Calculated properties

## fourth transition state in the aqueous cleavage of the Si-O bond of Si(OH)3-OH by water, 3 further explicit waters, in pure water, associative path; at this point: Si-O breaks
B3LYP-D4/C-PCM results
Si-O distance (bond to the leaving group): 2.173 Å
magnitude of the imaginary frequency: 103 cm-1

## second transition state in the aqueous cleavage of the Si-O bond of Si(CH=CH2)(OH)2-OSiH3 (a cluster model of a low-k film or a silane's monolayer) by acid hydrolysis with H3O⁺, 3 further explicit waters, etchant at 1 mol/L, associative path; at this point: Si-O breaks and H transfer
B3LYP-D4/C-PCM results
remark: a structure keeps a stray imaginary mode
Si-O distance (bond to the leaving group): 2.045 Å
magnitude of the imaginary frequency: 496 cm-1

## the first intermediate in the aqueous cleavage of the Si-O bond of Si(OSiH3)3-OH (a cluster model of SiO2) by HF with acetic acid, 3 further explicit waters, etchant at 1 mol/L, its parts already together, associative path; at this point: adduct
B3LYP-D4/C-PCM results
Si-O distance (bond to the leaving group): 1.681 Å
Si-F distance (new bond): 1.750 Å
angle between the new bond and the bond to the leaving group: 87 degrees

## second transition state in the aqueous cleavage of the Si-O bond of Si(OSiH3)F2-OSiH3 (a cluster model of SiO2) by H2O2 (keeping its O-O bond), 3 further explicit waters, etchant at 1 mol/L, associative path; at this point: Si-O breaks and H transfer
B3LYP-D4/C-PCM results
Si-O distance (bond to the leaving group): 2.291 Å
magnitude of the imaginary frequency: 149 cm-1

## aqueous Si(OCH3)2(CH2OC(O)(CH2CH2CH3))-OCH3, before any attack on the bond shown by the dash
B3LYP-D4/C-PCM results
Si-O distance (bond to the leaving group): 1.632 Å

## second intermediate in the aqueous cleavage of the Si-O bond of Si(OSiH3)F2-OSiH3 (a cluster model of SiO2) by F⁻ with NH4⁺, 3 further explicit waters, etchant at 1 mol/L, its parts already together, associative path; at this point: adduct
B3LYP-D4/C-PCM results
Si-O distance (bond to the leaving group): 1.745 Å

## the second transition state in the aqueous cleavage of the Si-O bond of Si(OH)F2-OSiH3 (a cluster model of SiO2) by OH⁻ with N(CH3)4⁺, 3 further explicit waters, etchant at 1 mol/L, its parts already together, associative path; at this point: Si-O breaks
B3LYP-D4/C-PCM results
Si-O distance (bond to the leaving group): 2.552 Å
magnitude of the imaginary frequency: 110 cm-1

## third intermediate in the aqueous cleavage of the Si-O bond of SiF3-OB(OH)3⁻ (a cluster model of borosilicate glass) by H3PO4, 3 further explicit waters, etchant at 1 mol/L, associative path; at this point: adduct
B3LYP-D4/C-PCM results
Si-O distance (bond to the leaving group): 1.816 Å

## Al (Fm-3m, #225), substitutional-interstitial Si-O pair (Si on the Al site), periodic simulation cell of 108 sites
DFT-r2SCAN results
Si-O distance (in the most stable configuration found): 3.29 Å

## aqueous SiF2-O in the ring SiF2O(SiH2O), pre-attack state, target bond denoted by the dash
B3LYP-D4/C-PCM results
Si-O distance (bond to the leaving group): 1.643 Å

## TS1 (Si(OH)2F-OSi(OH)3 + NH3, Si–O cleavage, SiO2 cluster model, aq.), 3 further explicit waters, etchant at 1 mol/L, associative path; at this point: Si-N forms
B3LYP-D4/C-PCM results
Si-O distance (bond to the leaving group): 1.625 Å
magnitude of the imaginary frequency: 81 cm-1
Si-N distance (forming bond): 2.727 Å
angle between the forming bond and the bond to the leaving group: 80 degrees

## second intermediate in the aqueous cleavage of the Si-O bond of Si(OH)2-O in the ring Si(OH)2O(SiH2O)2 (a cluster model of strained SiO2) by acid hydrolysis with H3O⁺, 3 further explicit waters, etchant at 1 mol/L, associative path; at this point: adduct
B3LYP-D4/C-PCM results
Si-O distance (bond to the leaving group): 1.996 Å

## the intermediate in the aqueous cleavage of the Si-O bond of Si(OH)3-OSiH3 (a cluster model of SiO2) by F⁻ with NH4⁺, 3 further explicit waters, etchant at 1 mol/L, its parts already together, associative path; at this point: adduct
B3LYP-D4/C-PCM results
Si-O distance (bond to the leaving group): 1.743 Å
Si-F distance (new bond): 1.754 Å
angle between the new bond and the bond to the leaving group: 179 degrees

## the third transition state in the aqueous cleavage of the Si-O bond of Si(OSiH3)F2-OSiH3 (a cluster model of SiO2) by H3PO4, 3 further explicit waters, etchant at 1 mol/L, associative path; at this point: Si-O breaks
B3LYP-D4/C-PCM results
Si-O distance (bond to the leaving group): 2.257 Å
magnitude of the imaginary frequency: 120 cm-1

## pre-reaction adduct of CH3C(O)OH with the OSiH2OSiH2OSiH2OSiH2 ring en route to CH3C(O)OSiH2OSiH2OSiH2OSiH2OH in the gas phase, singlet; second reactant: a molecular model of a siloxane ring of four Si; surface modeled: silica
ωB97X-D3(BJ) results
Si-O distance (bond that the reaction forms): 3.08 Å
Si-O Mayer bond order (bond that the reaction forms): 0.04

## second transition state in the aqueous cleavage of the Si-O bond of Si(C2H5)(OH)2-OSiH3 (a cluster model of a low-k film or a silane's monolayer) by F⁻, 3 further explicit waters, etchant at 1 mol/L, associative path; at this point: Si-O breaks
B3LYP-D4/C-PCM results
Si-O distance (bond to the leaving group): 2.276 Å
magnitude of the imaginary frequency: 172 cm-1

## intermediate species in Si–O bond rupture through attack of HF2⁻ on Si(OH)3-OSi(OH)3 (a molecular model of SiO2) in aqueous medium, 2 further explicit waters, etchant at 1 mol/L, associative path; at this point: adduct
B3LYP-D4/C-PCM results
Si-O distance (bond to the leaving group): 1.653 Å
Si-F distance (new bond): 1.745 Å
angle between the new bond and the bond to the leaving group: 92 degrees

## third intermediate in the aqueous cleavage of the Si-O bond of SiF3-OSi(OH)3 (a cluster model of SiO2) by F⁻ with NH4⁺, 3 further explicit waters, etchant at 1 mol/L, its parts already together, associative path; at this point: adduct
B3LYP-D4/C-PCM results
Si-O distance (bond to the leaving group): 1.819 Å

## transition state for H2O + Si(NH2)4 → NH3 + Si(OH)(NH2)3 in the gas phase, singlet path; second reactant: a molecular model of an amino group; surface modeled: silicon nitride
ωB97X-D3(BJ) results
Si-O distance (forming bond): 2.12 Å
Si-O Mayer bond order (forming bond): 0.55

## second intermediate in Si–O bond cleavage of Si(OSiH3)2Cl-OSiH3 (SiO2 cluster model) by HF in water, 3 further explicit waters, etchant at 1 mol/L, associative path; at this point: adduct
B3LYP-D4/C-PCM results
remark: a structure keeps a stray imaginary mode
Si-O distance (bond to the leaving group): 1.822 Å
Si-F distance (new bond): 1.621 Å
angle between the new bond and the bond to the leaving group: 89 degrees

## first intermediate (INT1) of the SiF3-OSi(OH)F2 + OH⁻ reaction in water (Si–O bond cleavage, cluster model of SiO2), 3 further explicit waters, etchant at 1 mol/L, associative path; at this point: adduct
B3LYP-D4/C-PCM results
Si-O distance (bond to the leaving group): 1.629 Å

## second transition state for cleavage of the Si–O bond in the SiO2 cluster model Si(OH)3-OSiH3 by NH2O⁻ in water, 3 further explicit waters, etchant at 1 mol/L, associative path; at this point: Si-O breaks
B3LYP-D4/C-PCM results
Si-O distance (bond to the leaving group): 2.321 Å
magnitude of the imaginary frequency: 172 cm-1

## the second transition state in the aqueous cleavage of the Si-O bond of Si(OH)2F-OSiH3 (a cluster model of SiO2) by OH⁻, 2 further explicit waters, etchant at 1 mol/L, associative path; at this point: Si-O breaks
B3LYP-D4/C-PCM results
Si-O distance (bond to the leaving group): 2.378 Å
magnitude of the imaginary frequency: 99 cm-1

## first intermediate species in the splitting of the Si–O linkage of Si(OH)2F–OSiH3 (a molecular cluster model of SiO2) by H2SO4 attack in water, 3 further explicit waters, etchant at 1 mol/L, its parts already together, associative path; at this point: adduct
B3LYP-D4/C-PCM results
Si-O distance (bond to the leaving group): 1.635 Å